Calculated properties

| formula | symmetry | case | method | remark | result |
|---|---|---|---|---|---|
| amorphous In2O3 | - | O atom (bonded to 4 In; 2.93 Å from the defect) at an O vacancy with one H 2.6 Å away (charge -1; as H on metal; the missing O was bonded to 4 In; the metals nearest to the vacant site are In at 1.8 Å, In at 2.1 Å, In at 2.3 Å, In at 3.0 Å and In at 3.9 Å) | r2SCAN | such values missed their lab check; a learned potential made the glass; it may ionize in a larger cell; metals trap two of the electrons, and in HSE06 such forms are almost never as stable as charge +1 | C_Q(¹⁷O) 3.13 MHz; quadrupolar asymmetry 0.27 |
| hydroxylated wurtzite ZnO(10-10) bearing terminal OH, bridging OH and H2O at 3.0, 3.0 and 3.0 per nm² respectively | - | N atom (in C6H18N3Zr; bonded to 2 C and Zr; one of 3 alike) of the adsorbed product of the step O-H* + Zr(NMe2)4 → O-Zr(NMe2)3* + HNMe2, coverage 0.75 × 10¹⁴ cm⁻² | PBEsol ΔSCF on r²SCAN+rVV10 geometries | its lab check passed, but had no case like this; the product may have lower forms | N 1s core ionization energy (relative to the vacuum level of the surface with no adsorbate, calibrated using one experimental peak) 402.23 eV |
| HfZrO4 | P21 | K on Zr's site, an ordered alloy | r2SCAN | this charge state isn't settled | net atomic charge of K from Bader analysis, defect charge state +3 0.82 e |
| amorphous W4N with one added Li atom | - | relaxed from the largest voids, site-averaged | r2SCAN | not checked against measurements; a learned potential made the glass | dissolution energy relative to bulk Li 0.17 eV |